We ran DFT (r2SCAN) on Na3VO4 in P21 and found that its magnetic moment is 0.00 μB/atom.
We ran DFT (r2SCAN) on SrAg$_{2}$ in P6/mmm, no. 191 and found that its magnetic moment is 0.00 μB/atom.